DFT results

When As incorporated on the S sublattice (As_S) (site 3 of 4) in Hf3PtS8 [C2/m, #12] (1 in 24) is calculated with PBEsol, the M_tot per cell is 1 μB and the maximum site-projected spin moment is 0.539 μB.

We ran PET-OMat-S (machine-learned potential) on CdZn2S3 (010) [Cc, #9] (17.6 Å film) and found that its surface energy γ is 0.38 J/m².

We ran HSE06+D3 on a 2D sheet of GeRhTe3 [R-3, #148] (3 layers) and found that its calculated bandgap is 0.90 eV.

We ran r2SCAN+SOC on a neutral La self-interstitial (La_i) in CaLa2CSn [P4/mmm, #123] (30-atom cell) and found that its average DOS within approximately ±0.4 eV of the Fermi level is 0.408 states/eV per atom.

We ran r2SCAN+SOC on Sc3SiSe2 (010) [C2/c, #15] (17.2 Å film) (remark: doubtful: it includes the strain energy of another functional's geometry) and found that its surface energy γ is 1.55 J/m².

When ZnBi2O6 [P-31m] is calculated with r2SCAN+D3(BJ), the atomic volume is 12.6 Å³/atom.

When Hf2Sn (001) [I4/mmm, #139] (4.8 Å film) is calculated with PBEsol, the average DOS within approximately ±0.2 eV of the Fermi level is 1.466 states/eV per atom.

When Hf substituting for Ta (site 3 of 4) in Ta2WAlC2 [P3m1] (1 in 16) is calculated with r2SCAN, the lattice parameter a is 3.081 angstrom, the unit-cell parameter c is 19.00 angstrom, the average of the 3 shortest interatomic distances from the doping site is 2.228 angstrom and the ΔV_atom/V_atom is 0.503 %.

We ran BEEF-vdW on LaPdGaAl2 (100) [Imm2, #44] (8.6 Å film) and found that its work function Φ is 4.01 eV.

When the (001) surface of rock-salt ThC [Fm-3m] (10.6 Å film) is calculated with PBEsol, the average DOS within approximately ±0.2 eV of the Fermi level is 0.368 states/eV per atom.

We ran r2SCAN on neutral H in an interstitial position (H_i) in MgLaRu [P31m, #157] (27-atom cell, from the pure elements) and found that its defect formation enthalpy ΔH_f is -0.74 eV.

We ran PBEsol on ZrTiTa2N4 [Pmm2, #25] (under -1% of biaxial strain in the (001) plane (on the ordered crystal's own axes)) and found that its lattice parameter a is 2.962 angstrom, its unit cell dimension b is 5.356 angstrom and its unit-cell parameter c is 5.236 angstrom.